First-principles data

- tetragonal Sr5CaSn2O2 (No. 139): vdW-DF2 transverse wave speed cT in a polycrystalline solid 2.791 km/s, Debye temperature derived from elastic moduli 301.5 K
- Pd3FeCu2 (P4/mmm): r2SCAN D(E) averaged from about 0.2 eV below to about 0.2 eV above EF 0.383 states/eV per atom, degree of spin polarisation around EF -45.98 %, max. atomic spin moment ms 3.489 μ_B
- cubic MnNi2Al (No. 225): r2SCAN mean atomic volume 12 Å³/atom
- Hf2ZrSSe5 (P3m1): LDA (remark: doubtful: it includes the strain energy of another functional's geometry) formation enthalpy -1.4 eV atom⁻¹